Si2CN4 (space group Aea2, no. 41), +1% [010] uniaxial strain
functional: HSE06+BSE
binding energy of the lowest zero-momentum exciton: 1.471 eV
index of refraction at 589 nm (excitons included): 1.901

N (space group Immm, no. 71), at 1.5 GPa
functional: HSE06+BSE
binding energy of the lowest zero-momentum exciton: 5.623 eV
lowest bright exciton energy: 7.528 eV
lowest photon energy hν with α ≥ 10 μm⁻¹: 7.431 eV
R at 589 nm: 3.640 %
n at 589 nm: 1.472
measured: N2 (solid) at ambient pressure: refractive index = 1.22 (4 K)

K2Hf2O5 (potassium hafnium oxide) (space group C2/m, no. 12)
functional: HSE06+BSE
binding energy of the lowest zero-momentum exciton: 0.777 eV
lowest bright exciton energy: 4.394 eV
R at 589 nm: 8.183 %
n at 589 nm: 1.801

CS2 (space group P42/mnm, no. 136)
functional: HSE06+BSE
binding energy of the lowest zero-momentum exciton: 2.881 eV
lowest bright exciton energy: 3.235 eV

C7H3F2N (space group P21/m, no. 11), at 1 GPa
functional: G0W0+BSE
binding energy of the lowest zero-momentum exciton: 1.476 eV
lowest bright exciton energy: 4.271 eV
index of refraction at 589 nm (excitons included): 1.743

RbSeO2F (space group P21/m, no. 11)
functional: HSE06+BSE
binding energy of the lowest zero-momentum exciton: 2.616 eV
lowest bright exciton energy: 2.274 eV

NaGaCl3Br (space group Cm, no. 8)
functional: G0W0+BSE
binding energy of the lowest zero-momentum exciton: 1.670 eV
lowest bright exciton energy: 5.834 eV
index of refraction at 589 nm (excitons included): 1.671

scheelite-type ZrSiO4
functional: HSE06+BSE
binding energy of the lowest zero-momentum exciton: 0.786 eV
lowest bright exciton energy: 5.358 eV
lowest photon energy hν with α ≥ 10 μm⁻¹: 5.226 eV
R at 589 nm: 12.79 %
n at 589 nm: 2.114
measured: ZrSiO4 (zircon, I41/amd): refractive index = 1.95 (average)

HgB2C8N8 (space group P-3m1, no. 164), at 1 GPa
functional: HSE06+BSE
binding energy of the lowest zero-momentum exciton: 1.823 eV
index of refraction at 589 nm (excitons included): 1.661

C6H3F3 (space group C2/c, no. 15)
functional: HSE06+BSE
binding energy of the lowest zero-momentum exciton: 2.916 eV
lowest bright exciton energy: 3.762 eV
index of refraction at 589 nm (excitons included): 1.708

C2H6Zn (space group P21/c, no. 14), at 8 GPa
functional: G0W0+BSE
binding energy of the lowest zero-momentum exciton: 0.724 eV
index of refraction at 589 nm (excitons included): 2.044

NaHCl2 (space group Pnnm), +1.5% uniaxial strain along [010]
functional: G0W0+BSE
binding energy of the lowest zero-momentum exciton: 0.984 eV
lowest bright exciton energy: 7.314 eV
index of refraction at 589 nm (excitons included): 1.646

Ba2LaNbO6 (barium lanthanum niobium oxide) (space group C2/m, no. 12)
functional: HSE06+BSE
remark: doubtful
binding energy of the lowest zero-momentum exciton: 0.835 eV
lowest bright exciton energy: 4.154 eV
index of refraction at 589 nm (excitons included): 2.167

AuInS2 (gold indium sulfide) (space group P42/m, no. 84)
functional: HSE06+BSE
binding energy of the lowest zero-momentum exciton: 0.789 eV
lowest bright exciton energy: 3.406 eV
index of refraction at 589 nm (excitons included): 2.357

stillwellite-type PbBPO5
functional: HSE06+BSE
binding energy of the lowest zero-momentum exciton: 0.798 eV
lowest bright exciton energy: 5.508 eV
lowest photon energy hν with α ≥ 10 μm⁻¹: 5.414 eV
R at 589 nm: 10.93 %
n at 589 nm: 1.988

C2ClNO (space group P-1)
functional: G0W0+BSE
binding energy of the lowest zero-momentum exciton: 3.829 eV
lowest bright exciton energy: 5.189 eV
index of refraction at 589 nm (excitons included): 1.616

GeP2O6F2 (space group P-3, no. 147), same cell size and shape as TiP2O6F2
functional: HSE06+BSE
binding energy of the lowest zero-momentum exciton: 1.576 eV
lowest bright exciton energy: 5.606 eV
index of refraction at 589 nm (excitons included): 1.637

wolframite InNbO4, +1% (001) biaxial strain
functional: HSE06+BSE
binding energy of the lowest zero-momentum exciton: 0.510 eV
lowest bright exciton energy: 4.496 eV
index of refraction at 589 nm (excitons included): 2.307

Ag2AlF5 (silver aluminum fluoride) (space group Immm, no. 71)
functional: HSE06+BSE
binding energy of the lowest zero-momentum exciton: 1.520 eV

C6H4F8N2O6 (space group P-1, no. 2), -0.8% (100) biaxial strain
functional: G0W0+BSE
binding energy of the lowest zero-momentum exciton: 5.239 eV
lowest bright exciton energy: 7.108 eV
index of refraction at 589 nm (excitons included): 1.470

C4H9PO4Se (space group Pc, no. 7)
functional: HSE06+BSE
binding energy of the lowest zero-momentum exciton: 2.413 eV
index of refraction at 589 nm (excitons included): 1.784

Na2HCl (space group P4/mmm, no. 123)
functional: HSE06+BSE
binding energy of the lowest zero-momentum exciton: 0.887 eV
lowest bright exciton energy: 4.090 eV
lowest photon energy hν with α ≥ 10 μm⁻¹: 3.873 eV
R at 589 nm: 10.24 %
n at 589 nm: 1.941

C9H5N (space group P-1, no. 2), at 2 GPa
functional: G0W0+BSE
binding energy of the lowest zero-momentum exciton: 1.404 eV
lowest bright exciton energy: 3.903 eV
index of refraction at 589 nm (excitons included): 2.034

Rb2PdH6 (rubidium palladium hydride) (space group Fm-3m, no. 225)
functional: G0W0+BSE
binding energy of the lowest zero-momentum exciton: 1.373 eV
index of refraction at 589 nm (excitons included): 1.765

Sc2Si4O11 (space group P-1), at 1.5 GPa
functional: G0W0+BSE
binding energy of the lowest zero-momentum exciton: 1.681 eV
lowest bright exciton energy: 6.369 eV
index of refraction at 589 nm (excitons included): 1.614

SnCl2F (space group I4/mmm, no. 139)
functional: HSE06+BSE
binding energy of the lowest zero-momentum exciton: 0.867 eV
lowest bright exciton energy: 2.441 eV

C2H12Al2N2 (space group P21/c, no. 14)
functional: HSE06+BSE
binding energy of the lowest zero-momentum exciton: 1.049 eV
lowest bright exciton energy: 4.771 eV
index of refraction at 589 nm (excitons included): 1.780

Y2Si2O7 (space group C2/m, no. 12), same cell size and shape as La2Si2O7
functional: HSE06+BSE
binding energy of the lowest zero-momentum exciton: 0.923 eV
index of refraction at 589 nm (excitons included): 1.806
measured: unstrained Y2Si2O7 (phase not stated): refractive index = 1.744 (at 589 nm, greatest principal value)

In2TiF6 (indium titanium fluoride) (space group P-3m1, no. 164), +2.4% [1-100] uniaxial strain
functional: HSE06+BSE
binding energy of the lowest zero-momentum exciton: 1.030 eV
lowest bright exciton energy: 3.009 eV
index of refraction at 589 nm (excitons included): 2.159

KHCl2 (space group P21/m)
functional: HSE06+BSE
binding energy of the lowest zero-momentum exciton: 1.645 eV
lowest bright exciton energy: 5.115 eV
index of refraction at 589 nm (excitons included): 1.710

YLuCl2Br4 (space group C2, no. 5), +1.5% (001) biaxial strain
functional: HSE06+BSE
remark: doubtful
binding energy of the lowest zero-momentum exciton: 1.296 eV
lowest bright exciton energy: 4.336 eV
index of refraction at 589 nm (excitons included): 1.940

CaO (calcium oxide), +2.4% [110] uniaxial strain
functional: HSE06+BSE
binding energy of the lowest zero-momentum exciton: 0.477 eV
lowest bright exciton energy: 5.116 eV
index of refraction at 589 nm (excitons included): 2.019
measured: unstrained CaO (lime, Fm-3m): refractive index = 1.84 (average index)